DFT results

compound & symmetry & theory & result \\
\hline
Hf6C5 & C2/m & r2SCAN & elastic stiffness constant C$_{46}$ 9.7 GPa \\
Ba2ZnAl2 & Immm & r2SCAN & resistivity–mean free path product along the worst axis 165 ×10⁻¹⁶ Ω m²; spin polarization of the current 9 % \\
CsRb3Cr2O8 & P-3m1 & r2SCAN & electron effective mass 6.60 m_e \\
GaMgAgTe$_{3}$ & Cm, monoclinic & r²SCAN+rVV10 & elastic stiffness constant C$_{11}$ 73.1 GPa; elastic stiffness constant C$_{12}$ 28.5 GPa; elastic stiffness constant C$_{13}$ 35.2 GPa; elastic stiffness constant C$_{22}$ 65.4 GPa; elastic stiffness constant C$_{23}$ 34.5 GPa; elastic stiffness constant C$_{33}$ 64.1 GPa \\
Cs4AgAu3 & Pmm2 & r2SCAN & Ag 4d contribution to N(E$_{F}$) in states per eV per Ag atom 0.001; Au 5d contribution to N(E$_{F}$) in states per eV per Au atom 0.001 \\
AlRhRuY$_{2}$ & Imm2, orthorhombic & r2SCAN & occupation n_3p per Al atom 2.0; Al 3p-band center vs. E$_{F}$ (occupied states) -2.93 eV \\
Rh$_{4}$TiLa$_{2}$P$_{3}$ & P$\bar{4}$m2, tetragonal & r2SCAN & compression modulus 157 GPa \\
AgCo$_{2}$Ti$_{3}$ & P4/mmm, tetragonal & r2SCAN & Co-site V$_{zz}$ 0.40 ×10²¹ V/m²; (V$_{xx}$ − V$_{yy}$)/V$_{zz}$ at the Co site 0.00; magnitude of C$_{Q}$(Co) 4.02 MHz; maximum cobalt nuclear quadrupole resonance (NQR) frequency 0.862 MHz; Ag-site V$_{zz}$ -3.03 ×10²¹ V/m²; (V$_{xx}$ − V$_{yy}$)/V$_{zz}$ at the Ag site 0.00 \\
Zn$_{3}$Sc$_{3}$N & Fd$\bar{3}$m, cubic & r2SCAN & shear modulus 84.4 GPa; modulus of elasticity 202 GPa; Poisson coefficient 0.20; D$_{calc}$ 5.31 g/cm^3; bulk modulus under hydrostatic loading 112 GPa; A$_{U}$ 0.02 \\
InGa7As8 & F-43m & r2SCAN & compression modulus 70 GPa \\
Gd(SH)2Cl & P21/m & r²SCAN+rVV10 & normalized first moment of the occupied S 3p projected density of states about the VBM -2.52 eV; occupation n_3p per Cl atom 5.4; normalized first moment of the occupied Cl 3p projected density of states about the VBM -3.11 eV \\
Rh$_{2}$La$_{8}$C & C2/m, monoclinic & r2SCAN & electronic DOS at the Fermi energy 0.90 per eV per atom \\
dysprosium nickel borocarbide (DyNi₂B₂C) & I4/mmm, No. 139 & r2SCAN & electronic DOS at the Fermi energy 0.53 per eV per atom \\
ZnK₂SiTe₄ & No. 121 & r²SCAN+rVV10 & calculated lowest direct bandgap 1.33 eV; calculated band gap including spin-orbit coupling 1.03 eV \\
AlPd & R$\bar{3}$, rhombohedral & r2SCAN & plasma energy ħω_p 3.00 eV; √⟨v_F²⟩ 5.03 ×10⁵ m/s; electrical resistivity times electron MFP 29.8 ×10⁻¹⁶ Ω m²; minimum plasma frequency 2.57 eV; maximum plasma frequency 3.71 eV; best-axis ρλ 19.7 ×10⁻¹⁶ Ω m² \\
TlHBr & Immm, orthorhombic & r²SCAN+rVV10 & ⟨V$_{Bader}$⟩(Tl) 32.9 Å³; ⟨V$_{Bader}$⟩(H) 8.0 Å³; ⟨V$_{Bader}$⟩(Br) 38.1 Å³ \\